DFT results

AlSb (F-43m, No. 216) by HSEsol → maximum phonon frequency at Γ with the non-analytical term correction 343 cm-1, Γ-point LO phonon wavenumber 343 cm-1; vs experimental value: zone-centre LO phonon = 42.1 meV (single crystal, 300 K, p-type, infrared reflectivity)
NaI (Fm-3m, No. 225) by r²SCAN+D4 → maximum phonon frequency at Γ with the non-analytical term correction 175 cm-1, Γ-point LO phonon wavenumber 175 cm-1; vs experimental value: zone-centre LO phonon = 176 cm⁻¹ (NaCl type)
scheelite WSrO4 by PBEsol, harmonic, on the crystal relaxed again in that → maximum phonon frequency at Γ with the non-analytical term correction 915 cm-1
T′-CuNd2O4 (I4/mmm, No. 139) by PBEsol (remark: the same as without the splitting, since it is a metal in PBEsol) → maximum phonon frequency at Γ with the non-analytical term correction 513 cm-1